Crystal	Case	Theory	Remark	Result
amorphous Si3N4 with 4.3 NH2 and 4.3 NH per 100 Å² of surface	reaction [C2H3O2]* + Mo(NtBu)2(NMe2)2 → NMe2* + [C2H3O2]Mo(NtBu)2(NMe2) (Mo(NtBu)2(NMe2)2 = bis(tert-butylimido)bis(dimethylamido)molybdenum) at a full inhibitor layer of acetic acid (bound by AcOH + NH2* → C2H3O2* + NH3; 4.3 per nm²), less one molecule per cell,, 1.16 nm² cell, gas at 10 Pa	transition-state theory on ωB97M-V//r2SCAN+rVV10	not checked against measurements; an unconfirmed saddle; its edge-sharing tetrahedra may be unusually reactive; one patch of a glass that a learned potential made; the slab has a lower form; with estimated vibrations	log10 of the rate constant from the adsorbed state in s⁻¹ at 250 °C -12.0
amorphous HfO2 with 6.7×10¹⁴ OH/cm²	reaction [C5H7O2]* + HfCp(NMe2)3 → NMe2* + [C5H7O2]Hf(C5H5)(NMe2)2* (HfCp(NMe2)3 = (cyclopentadienyl)tris(dimethylamido)hafnium) at a full inhibitor layer of acetylacetone (enol) (bound by Hacac + OH* → C5H7O2* + H2O; 3.3 per nm²), less one molecule per cell,, 1.19 nm² cell, gas at 10 Pa	transition-state theory on rev-vdW-DF2//r2SCAN+rVV10	not checked against measurements; a higher saddle may lie on the way; from a constrained structure, not a true saddle; one patch of a glass that a learned potential made; with estimated vibrations	log10 of the rate constant from the adsorbed state in s⁻¹ at 250 °C -16.0
amorphous Ta2O5 with 4.7×10¹⁴ OH/cm²	reaction MoCl5 → MoCl4* + Cl* at a full inhibitor layer of (dimethylamino)trimethylsilane (bound by SiMe3(NMe2) + H* → SiC3H9* + C2H7N; 3.9 per nm²), 1.27 nm² cell, gas at 10 Pa	transition-state theory on HSE06-D3(BJ)//r2SCAN+rVV10	not checked against measurements; from a constrained structure, not a true saddle; includes a rearrangement of the surface; one patch of a glass that a learned potential made; the slab has a lower form; with estimated vibrations	log10 of the rate constant from the adsorbed state in s⁻¹ at 400 °C -13.0
dried amorphous SiO2, with strained, exposed Si and 1.4 free OH per nm²	reaction Ru(tmm)(CO)3 → Ru(tmm)(CO)2* + CO (Ru(tmm)(CO)3 = tricarbonyl(trimethylenemethane)ruthenium), 1.45 nm² cell, gas at 10 Pa	transition-state theory on rev-vdW-DF2//r2SCAN+rVV10	this method missed its lab check on sticking probabilities; a lower path may exist; one patch of a glass that a learned potential made; the slab has a lower form; with estimated vibrations	log10 of the rate constant from the adsorbed state in s⁻¹ at 250 °C -4.6
clean W(110)	reaction [C2H3O2]* + Hf(NO3)4 → NO3* + [C2H3O2]Hf(NO3)3* at a full inhibitor layer of acetic acid (bound by AcOH → C2H3O2* + ½ H2; 7.4 per nm²), 1.48 nm² cell, gas at 10 Pa	transition-state theory on rev-vdW-DF2//r2SCAN+rVV10	not checked against measurements; from a constrained structure, not a true saddle; its electronic state is in doubt; the adsorbed precursor is ionized, so this holds only at about one per cell; with estimated vibrations	log10 of the rate constant from the adsorbed state in s⁻¹ at 250 °C -32.6
clean Ru(0001)	reaction [I]* + Hf(NMe2)4 → NMe2* + [I]Hf(NMe2)3* (Hf(NMe2)4 = tetrakis(dimethylamido)hafnium) at a full inhibitor layer of iodoethane (bound by EtI → C2H4* + I* + ½ H2; 2.5 per nm²), less one molecule per cell,, 1.57 nm² cell, gas at 10 Pa	transition-state theory on optB88-vdW//r2SCAN+rVV10	not checked against measurements; with estimated vibrations	log10 of the rate constant from the adsorbed state in s⁻¹ at 250 °C 6.2
clean (100) surface of TiN	reaction Hacac → C5H7O2* + H* (by C-H scission, with the H going to the surface's N; Hacac = acetylacetone (enol)), 1.16 nm² cell, gas at 10 Pa	transition-state theory on rev-vdW-DF2//r2SCAN+rVV10	this method missed its lab check on sticking probabilities; with estimated vibrations	log10 of the rate constant from the adsorbed state in s⁻¹ at 250 °C 2.7
amorphous Al2O3 with 7.2×10¹⁴ OH/cm²	reaction RuCp2 → Ru(C5H5)* + C5H5* (RuCp2 = bis(cyclopentadienyl)ruthenium), 1.11 nm² cell, gas at 10 Pa	transition-state theory on HSE06-D3(BJ)//r2SCAN+rVV10	r2SCAN+rVV10 missed its lab check on sticking probabilities; a higher saddle may lie on the way; one patch of a glass that a learned potential made; the saddle covers only part of the step; the saddle may be that of another motion; the slab has a lower form; with estimated vibrations	log10 of the rate constant from the adsorbed state in s⁻¹ at 250 °C -20.9
bare Mo(110)	reaction Ta(NtBu)(NMe2)3 → Ta(NtBu)(NMe2)2* + NMe2* (Ta(NtBu)(NMe2)3 = (tert-butylimido)tris(dimethylamido)tantalum), 1.12 nm² cell, gas at 10 Pa	transition-state theory on rev-vdW-DF2//r2SCAN+rVV10	this method missed its lab check on sticking probabilities	log10 of the rate constant from the adsorbed state in s⁻¹ at 250 °C 11.2
Cl-capped silicon (100)-(2×1) surface, one Cl on each atom of the dimers	reaction HfCl4 → HfCl3* + Cl* (opening one of the surface's Si-Si bonds), 1.18 nm² cell, gas at 10 Pa	transition-state theory on optB88-vdW//r2SCAN+rVV10	r2SCAN+rVV10 missed its lab check on sticking probabilities; a higher saddle may lie on the way; a lower path may exist; the saddle covers only part of the step; with estimated vibrations	log10 of the rate constant from the adsorbed state in s⁻¹ at 250 °C -10.2
Cu2O(100) with bridging OH at an areal density of 5.6/nm², standing in for copper's native oxide	reaction C4H12NSi* + H2O → C4H13NOSi + H* at a full inhibitor layer of bis(dimethylamino)dimethylsilane (bound by SiMe2(NMe2)2 + H* → SiC4H12N* + C2H7N; 1.4 per nm²), 1.43 nm² cell, gas at 10 Pa	transition-state theory on rev-vdW-DF2//r2SCAN+rVV10	r2SCAN+rVV10 missed its lab check on layers' densities and losses; with estimated vibrations	log10 of the rate constant from the adsorbed state in s⁻¹ at 250 °C -3.7
clean Rh(111)	reaction BuSH → C4H9S* + H* (by C-H scission; BuSH = butanethiol), 0.99 nm² cell, gas at 10 Pa	transition-state theory on rev-vdW-DF2//r2SCAN+rVV10	this method missed its lab check on sticking probabilities; a lower path may exist; its electronic state is in doubt; r2SCAN+rVV10's magnetism here may be an artefact; with estimated vibrations	log10 of the rate constant from the adsorbed state in s⁻¹ at 250 °C 7.3